Computed values

AlN:S (P6₃mc) with [S] = 6.7×10²⁰ cm⁻³ (1.39% of N sites), neutral dopants in periodic images, cell of undoped host at r2SCAN, C_s, no SOC by LAK on r2SCAN geometries (remark: not checked against measurements) -> share of the conduction band edge on S 0.5 %, spin splitting of the conduction band edge (minority minus majority) -0.116 eV